ordered ZrGe$_{0.5}$Si$_{1.5}$ in C2/m, monoclinic by PBEsol (remark: doubtful: it includes the strain energy of another functional's geometry) => formation energy per atom -0.74 eV atom⁻¹
ordered W$_{0.5}$Mo$_{0.5}$O$_{3}$ in P2$_{1}$/m, monoclinic by r²SCAN (remark: doubtful: it includes the strain energy of another functional's geometry) => formation energy per atom -2.15 eV atom⁻¹
HgMg2S2Se in Imm2 by PBEsol => formation energy per atom -0.96 eV atom⁻¹
Ti$_{7}$C$_{2}$N$_{5}$ in C2/m, monoclinic, C2/m order with 52% unlike pairs by r²SCAN (remark: doubtful: it includes the strain energy of another functional's geometry) => formation energy per atom -1.74 eV atom⁻¹
ordered Si$_{0.125}$Ge$_{0.875}$ in P3m1, trigonal by PBE => formation energy per atom 0.02 eV atom⁻¹
ordered Sn$_{0.5}$Ge$_{0.1}$Si$_{0.4}$ in R3m, rhombohedral by r²SCAN (remark: doubtful: it includes the strain energy of another functional's geometry) => formation energy per atom 0.20 eV atom⁻¹
B2 ZrZn by optB88-vdW => formation energy per atom -0.28 eV atom⁻¹
GaI$_{3}$O$_{9}$ in P6$_{3}$, hexagonal by PW91 (remark: doubtful: it includes the strain energy of another functional's geometry) => formation energy per atom -0.55 eV atom⁻¹
Mg$_{2}$CdZnO$_{4}$ in Pm, monoclinic by revPBE+D3(BJ) (remark: doubtful: it includes the strain energy of another functional's geometry) => formation energy per atom -1.86 eV atom⁻¹
TaSiC$_{2}$ in P$\bar{4}$m2, tetragonal by PBE => formation energy per atom 0.18 eV atom⁻¹
Ti$_{4}$NbC$_{2}$N$_{3}$ in R3m, rhombohedral by r²SCAN => formation energy per atom -1.50 eV atom⁻¹
InB$_{7}$N$_{8}$ in Imm2, orthorhombic by vdW-DF2 (remark: doubtful: it includes the strain energy of another functional's geometry) => formation energy per atom -0.68 eV atom⁻¹
VW$_{3}$ in Cmmm, orthorhombic by PBEsol => formation energy per atom -0.06 eV atom⁻¹
ZrNb$_{3}$Mo$_{2}$N$_{6}$ in P3m1, trigonal by PET-OMAD-S (machine-learned potential) => formation energy per atom -1.03 eV atom⁻¹
LiBa$_{2}$LaTi$_{4}$O$_{12}$ in I4/mmm, tetragonal by SevenNet-l3i5 (machine-learned potential) => formation energy per atom -3.03 eV atom⁻¹
wurtzite-derived ZnSiN$_{2}$ by SevenNet-0 (machine-learned potential) => formation energy per atom -0.83 eV atom⁻¹
Ca4PVS8 in C2/m by PBE => formation energy per atom -1.20 eV atom⁻¹
NiCoPd in P3m1 by SevenNet-0 (machine-learned potential) => formation energy per atom 0.10 eV atom⁻¹
Sn$_{5}$Si$_{9}$ in R3m, rhombohedral by rSCAN (remark: doubtful: it includes the strain energy of another functional's geometry) => formation energy per atom 0.18 eV atom⁻¹
ordered In$_{0.2}$Ga$_{0.8}$P in I$\bar{4}$m2, tetragonal by PET-OMAD-S+D3(BJ) (machine-learned potential) => formation energy per atom -0.32 eV atom⁻¹
YReOs$_{2}$Si$_{2}$ in Cmmm, orthorhombic by PET-OMat-S (machine-learned potential) => formation energy per atom -0.38 eV atom⁻¹
K$_{2}$OsCl$_{3}$Br$_{3}$ in Fmm2, orthorhombic by PBE (remark: doubtful: it includes the strain energy of another functional's geometry) => formation energy per atom -1.08 eV atom⁻¹
Ca$_{3}$Ce$_{3}$Sn$_{2}$ in Pmmm, orthorhombic by revPBE (remark: doubtful: it includes the strain energy of another functional's geometry) => formation energy per atom -0.25 eV atom⁻¹
WMn in P4/mmm, tetragonal by PBEsol => formation energy per atom 0.11 eV atom⁻¹
Be3La2Sb4 in P-6m2 by PET-MAD-S 1.6 (machine-learned potential) => formation energy per atom -0.42 eV atom⁻¹
χ-WCo$_{3}$ by PBEsol => formation energy per atom -0.14 eV atom⁻¹
HfWV2O8 in Pmmm by PBEsol => formation energy per atom -2.52 eV atom⁻¹
MnP-type MoAs by PBE => formation energy per atom -0.23 eV atom⁻¹
YTiO3 in R-3c by SevenNet-l3i5 (machine-learned potential) => formation energy per atom -3.14 eV atom⁻¹
V2Se5 in Cmmm by LAK (remark: doubtful: it includes the strain energy of another functional's geometry) => formation energy per atom -0.26 eV atom⁻¹
InGa$_{4}$AlSb$_{6}$ in Cm, monoclinic by PBE => formation energy per atom -0.15 eV atom⁻¹
LaBiAl$_{2}$O$_{6}$ in P4/mmm, tetragonal by PBE => formation energy per atom -2.67 eV atom⁻¹